YLuF6 (P2/m)
functional: PET-MAD-S 1.6 (machine-learned potential)
cell volume per atom: 14.2 Å³/atom

Fe2Co4CdSi (R-3m)
functional: PET-OMat-S (machine-learned potential)
remark: without LO-TO splitting
highest-frequency Γ mode without LO–TO splitting: 373 cm^-1